At the BLYP level, InGaAl2B2Sb6 [Cm] (remark: doubtful: it includes the strain energy of another functional's geometry) shows a mixing enthalpy with respect to P3m1 InAlBSb3 and P3m1 GaAlBSb3 of 3.885 meV atom⁻¹.